Simulation summary

GGA-PBEsol run on PdAg4Sn (C2/m), (100) surface, 8.6 Å film finished: γ_surf = 1.03 J/m^2
PET-OMat-S (machine-learned potential) run on Ca2N2I (C2/c) finished: cell volume per atom = 20.4 Å3/atom
r²SCAN run on GaMg2 (P63/mmc), In_Mg, 1/36 substitution finished: N(E) within ~0.4 eV of EF = 0.348 states/eV per atom
rev-vdW-DF2 run on SnHf4Se8Te2 (P3m1), Sb_Te (site 1 of 2), 1/6 substitution (remark: doubtful: it includes the strain energy of another functional's geometry) finished: energy of substitution = 1.41 eV
HSE run on In2AgAuNi (P3m1), neutral Ag_i, simulation box of 30 atoms finished: N(E) within ~0.4 eV of EF = 0.386 states/eV per atom
rVV10 run on cobalt(II) telluride (CoTe) (P4/nmm), atomically thin sheet, 1L nanosheet finished: calculated bandgap energy = 0.00 eV
r²SCAN run on Zr4Hf2CN5 (Pmmm), neutral C_N (site 2 of 3), simulation box of 48 atoms finished: N(E) within ~0.4 eV of EF = 0.293 states/eV per atom
r²SCAN run on YB (R-3m), neutral Y interstitial, 28-atom cell finished: maximum atomic displacement in the host lattice = 0.177 Å
LDA run on Al4Co2Sc3 (P-6), Sn_Al (8-fold site), 1/12 substitution finished: N(E) within ~0.4 eV of EF = 0.570 states/eV per atom, net spin magnetic moment per cell = 0.001 μB, highest spin moment of any atom = 0.001 μB
HSE12s run on RaPbTeO6 (P312), (11-20) surface, 11.0 Å film (remark: doubtful: it includes the strain energy of another functional's geometry) finished: γ_surf = 0.90 J/m^2
GGA-PBEsol run on PdIrGe (P4/nmm), Ni_Ir, 1/8 substitution finished: N(E) within ~0.4 eV of EF = 0.661 states/eV per atom
GGA-PBEsol run on Pt5NiGe3 (Amm2), (010) surface, 17.3 Å film finished: N(E) within ~0.2 eV of EF = 0.290 states/eV per atom
GGA-PBEsol run on Ga2In5As7 (R3m), Ge_Ga (site 1 of 2), 25% Ge doping (remark: doubtful) finished: net spin magnetic moment per cell = 0.112 μB, highest spin moment of any atom = 0.030 μB
TPSS run on SnGe11 (Pmm2), neutral Ge vacancy (site 2 of 7), 24-atom cell, Ge-rich (remark: doubtful: it includes the strain energy of another functional's geometry) finished: E_form = 1.29 eV
r²SCAN run on YZrN2 (R-3m), (11-20) surface, 13.2 Å film finished: average nearest-neighbor distance = 2.250 Å, film thickness t from the outermost nuclear positions = 11.75 Å, minimum distance between any two atoms = 2.128 Å
GGA-PBEsol run on Al2Nb3C (P4132), Re_Nb, 1/12 substitution finished: energy of substitution = 0.97 eV
GGA-PBEsol run on Au2RhSc (I4/mmm) finished: Debye temperature derived from elastic moduli = 299.2 K
LDA run on hexagonal GaYO3 (P63cm), Pb_Ga, 1/6 substitution (remark: doubtful: the moment doesn't fit the electron count, so bands are partly filled on this k-mesh) finished: net spin magnetic moment per cell = 0.882 μB, highest spin moment of any atom = 0.318 μB
HSE run on Bi2AlGa (R3m), neutral V_Ga, 28-atom cell, μi = μi(pure element) (remark: doubtful: it includes the strain energy of another functional's geometry) finished: E_form = 1.98 eV
r²SCAN run on YPt4Ga2Al (R-3m), Si substituting for Al, 1 in 4 finished: unit-cell parameter a = 4.260 Å, c-axis lattice parameter = 25.75 Å, average of the 8 shortest interatomic distances from the doping site = 2.511 Å, ΔV_atom/V_atom = -0.103 %
PET-MAD-S 1.6 (machine-learned potential) run on PtRh (P4/nmm) finished: formation energy per atom = -0.05 eV atom⁻¹
HSE run on perovskite zinc metagermanate (Pnma), Mo_Ge, 1/8 substitution finished: energy of substitution = -0.22 eV
rigid-ion Morse (force field) run on Sn2Mg2GeO8 (C2) finished: cell volume per atom = 11.8 Å3/atom
HSE run on CaAu2GaAl (P4/nmm), (100) surface, 6.5 Å film finished: workfunction = 3.91 eV